DFT results

Crystal & Space group & Case & Theory & Result \\
\hline
ErRh3Si2 & Imma & (101) facet, top layer a half layer of Rh, then 2 Si & r²SCAN & surface relaxation Δz of the outer Rh atoms (relative to the slab center, outward positive) -0.33 Å \\
double perovskite LiLa2IrO6 & - & (010) facet, top layer O, then O & r²SCAN & surface relaxation Δz of the outer O atoms (relative to the slab center, outward positive) -0.17 Å \\
Ca4Ir & I41/amd & (101) facet, top layer Ca, then Ca and 2 Ca & r²SCAN & surface relaxation Δz of the outer Ca atoms (relative to the slab center, outward positive) 0.06 Å \\
RhSbP & P21/c & (001) surface, ending in Sb over P & r²SCAN & surface relaxation Δz of the outer Sb atoms (relative to the slab center, outward positive) -0.06 Å \\
SrCaMgSbP & Cmc21 & (100) surface, ending in SrCaMgSbP over SrCaMgSbP & r2SCAN+rVV10 & surface relaxation Δz of the outer Sb atoms (relative to the slab center, outward positive) 0.03 Å; surface relaxation Δz of the outer Mg atoms (relative to the slab center, outward positive) -0.09 Å; surface relaxation Δz of the outer Sr atoms (relative to the slab center, outward positive) -0.11 Å; surface relaxation Δz of the outer P atoms (relative to the slab center, outward positive) -0.01 Å; surface relaxation Δz of the outer Ca atoms (relative to the slab center, outward positive) -0.11 Å \\
beta-dirubidium oxalate & - & (021) facet, top layer O, then Rb & r²SCAN & surface relaxation Δz of the outer O atoms (relative to the slab center, outward positive) -0.33 Å \\
SrCoRuO6 & P312 & (11-20) facet, top layer a half layer of O, then a half layer of O and O & r2SCAN+U & surface relaxation Δz of the outer O atoms (relative to the slab center, outward positive) -0.20 Å \\
pseudowollastonite-type strontium metagermanate & - & (11-1) facet, top layer O, then GeO, O and 2 Sr & r²SCAN & surface relaxation Δz of the outer O atoms (relative to the slab center, outward positive) -0.15 Å \\